Compound  Space group  System  Method  Remark  Density of states within about 0.4 eV of the Fermi level [states/eV per atom]
TiNbO4  P-42_1m, #113  neutral antisite titanium on the niobium sublattice (Ti_Nb), 24-site supercell  LDA  doubtful  0.450
PtSSe  C2/m  Br substituting for S, 1 in 12  PBE+D3(BJ)  -  0.245
Ta3Cl8  -  atomically thin sheet  r2SCAN  doubtful: the average over energy may be far from the value at the Fermi level itself, and can even change the other way  0.249
TiSeS  P-3m1  Bi substituting for Se, 25% Bi  WC  -  0.366
Cs2BaHfS4  P-3m1, #164  potassium atom occupying a barium lattice site (K_Ba), 1 in every 4 substituted  WC  -  0.741
NbSnS3Se  P3m1, #156  neutral interstitial niobium (Nb_i), 24-site supercell  optB88-vdW  -  0.540
niobium phosphide (NbP)  P-6m2, #187  neutral interstitial niobium (Nb_i), 36-site supercell  PBEsol  -  0.358
GeSn7  P-43m  -  PBE  -  0.110